DFT results

Within PBEsol+D3(BJ), a Lu dopant on a Sn site in cubic barium tin oxide (on 1 of 8 sublattice sites) (remark: doubtful: it includes the strain energy of another functional's geometry) is found to have a substitution energy of -2.71 eV.

Within PBEsol, the (100) surface plane of orthorhombic ordered Mg₀.₇₅Zn₀.₂₅O [Imm2] (7.0 Å slab) is found to have an ionisation energy of 5.16 eV.

monoclinic CoTeY₃ [P2₁/m] was studied in HSE06 (remark: doubtful: it includes the strain energy of another functional's geometry), where its formation energy from the elements equals -0.60 eV per atom.

The (100) surface plane of tetragonal AuPb₃ [I4̄2m] (9.0 Å slab) was studied in HSE12s, where its mean density of states in a window of roughly ±0.2 eV centred on EF equals 0.440 states/eV per atom.

Within r2SCAN, Y5Rh2Au [Fmmm] is found to have a cell length a of 10.70 angstrom, a lattice constant b of 10.72 angstrom and a unit-cell edge length c of 13.58 angstrom.

Within r2SCAN, rhombohedral Mg₄NiRh₃ [R3̄m] is found to have a mean density of states in a window of roughly ±0.4 eV centred on EF of 0.516 states/eV per atom.

A Ta dopant on a Zr site in cubic FeRuScZr [F4̄3m] (on 1 of 8 sublattice sites) was studied in r2SCAN (remark: doubtful), where its mean density of states in a window of roughly ±0.4 eV centred on EF equals 0.612 states/eV per atom.

The (110) surface of K3CrH6 [Fm-3m] (11.9 Å film) was studied in PBEsol, where its maximum atom-resolved spin moment equals 2.233 Bohr magnetons.

A Fe dopant on a Mn site in rhombohedral Cr₃GaMn₂S₈ [R3̄m] (on 1 of 4 sublattice sites) was studied in HSE06 (remark: doubtful: it includes the strain energy of another functional's geometry), where its substitution energy equals 1.05 eV.

Within HSE12s, a neutral Ga vacancy in orthorhombic GaRhY [Pnma] (supercell size: 24 atoms) is found to have a mean density of states in a window of roughly ±0.4 eV centred on EF of 0.500 states/eV per atom.

L12 TiIr3 [Pm-3m] was studied in HSE12s, where its mean density of states in a window of roughly ±0.4 eV centred on EF equals 0.525 states/eV per atom.

Within r2SCAN, ZrFeNi2Pd2 [Imm2] is found to have a mean density of states in a window of roughly ±0.4 eV centred on EF of 0.805 states/eV per atom, a spin polarisation of the electronic states near the Fermi level of -53.59 % and a maximum atom-resolved spin moment of 3.141 Bohr magnetons.

Within PBEsol, the (0001) surface of Nb2W5 [R-3m] (12.9 Å film) is found to have a workfunction of 4.26 eV.

Within r²SCAN+D3(BJ), the (001) surface plane of tetragonal AlMo₄S₈ [I4̄m2] (4.8 Å slab) is found to have a CBM depth below vacuum of 4.75 eV.

Within r2SCAN, a free-standing 2D crystal of ordered AuBr₀.₅I₀.₅ is found to have a cell length a of 5.924 angstrom, a lattice constant b of 6.190 angstrom and a thickness between the outermost atoms of 4.154 angstrom.

Within r²SCAN+D3(BJ), an I dopant on a S site (site 5 of 10) in rhombohedral ordered W₀.₈Mo₀.₂S₂ [R3m] (on 1 of 30 sublattice sites) is found to have a cell length a of 3.175 angstrom, a unit-cell edge length c of 94.20 angstrom, a doped-site bond distance d_avg, averaged over the 3 nearest neighbours of 2.814 angstrom and a ΔV_atom/V_atom of 1.920 %.